Computed values

[PET-OMAD-S+D3(BJ) (machine-learned potential)] MgSnN2 (magnesium tin nitride) (space group No. 122): bulk modulus = 132 GPa
[DFT-PBE] intermetallic CoAg (space group No. 187), -3.6% axial strain along [1-100] at fixed cross-section: density of states within about 0.2 eV of the Fermi level = 1.027 states/eV per atom, mean Fermi velocity = 3.218 10⁵ m/s, spin polarisation near the Fermi level = -72.22 %, largest spin moment on one atom = 1.764 μB
[DFT-PBE] SnSSe, sheet, +1.5% uniaxial strain in its plane, at right angles to a shortest lattice vector: transverse strain in the plane = -0.344 %
[DFT-PBEsol] PbSiGe2 (space group R3m), -3% uniaxial strain along [1-100], other dimensions held: density of states within about 0.2 eV of the Fermi level = 0.158 states/eV per atom, mean Fermi velocity = 6.156 10⁵ m/s, energy relative to the unstrained cell = 7.430 meV/atom, uniaxial stress, positive in tension = -2.911 GPa